First-principles data

Formula; Space group; System; Functional; Interstitial Cu migration barrier along the lowest-energy path [eV]
Sm3ScO6; R-3; -; r2SCAN (on a learned potential's structures, which DFT didn't relax again where its forces were small, with any size correction from that potential's own relaxations); 1.04
RaSrNb4N8; No. 162; -; r2SCAN (on a learned potential's structures, which DFT didn't relax again where its forces were small, with any size correction from that potential's own relaxations); 0.811
NaCdVO4; No. 63; -; r2SCAN (on a learned potential's structures, which DFT didn't relax again where its forces were small, with any size correction from that potential's own relaxations); 0.24
Ga4Sb2O9; No. 55; ion: Cu, by: interstitial, directions: 1; r2SCAN (on a learned potential's structures, which DFT didn't relax again where its forces were small, with any size correction from that potential's own relaxations); 1.031
dicalcium lead tetraoxide (Ca2PbO4); No. 55; -; r2SCAN (on a learned potential's structures, which DFT didn't relax again where its forces were small, with any size correction from that potential's own relaxations); 0.843
Mg3WN4; No. 31; -; r2SCAN (on a learned potential's structures, which DFT didn't relax again where its forces were small, with any size correction from that potential's own relaxations); 0.618
AgSbN2; No. 122; -; r2SCAN (on a learned potential's structures, which DFT didn't relax again where its forces were small, with any size correction from that potential's own relaxations); 0.54
ilmenite-type MgSnO3; R-3; ion: Cu, by: interstitial, directions: 1; r2SCAN (on a learned potential's structures, which DFT didn't relax again where its forces were small, with any size correction from that potential's own relaxations); 1.127
LiMnVO4; No. 63; -; r2SCAN+U (on a learned potential's structures, which DFT didn't relax again where its forces were small, with any size correction from that potential's own relaxations); 0.434
Mn2Ge3O8; No. 12; -; r2SCAN+U (on a learned potential's structures, which DFT didn't relax again where its forces were small, with any size correction from that potential's own relaxations); 0.389